formula  space group  case  theory  remark  result  experiment
Li₂TaNbO₆  C2  -1% equibiaxial strain in (100)  PBEsol  -  energy relative to the unstrained cell 1.388 meV/atom; mean in-plane stress, positive in tension -1.405 GPa  -
Sc2InAlN4  P3m1  -  PET-OMat-S (machine-learned potential)  without LO-TO splitting  highest zone-center phonon 707 cm⁻¹  -
VSi₂ (vanadium disilicide)  I4/mmm  -  optB88-vdW  -  density of states within about 0.2 eV of the Fermi level 0.422 states/eV per atom  -
MnGe  P213  -  PBE  -  magnetic moment 1.00 μB per atom  saturation moment per atom = 0.95 μB (B20, in a saturating field, 5 K, approximate; field-induced technical saturation above about 13 T, helimagnet, magnetization curves)
AlPS2Te2  C2  -  PET-OMAD-S+D3(BJ) (machine-learned potential)  -  volume 26.2 Å³ per atom  -
BaPbTi₂O₆  Fm3̄m  -  PBE  -  density 6.968 g/cm³; mean distance to the nearest neighbour 2.164 Å; lattice constant a 7.996 Å; mean distance from the Pb site to its 12 nearest neighbours 2.827 Å  -
Cu₆SnGa  Pmm2  -  PBE  -  volume 13.9 Å³ per atom  -
PbMg₅S₃Se₃  Cm  at p = 8 GPa  PBEsol  -  electron effective mass 1.00 electron masses  -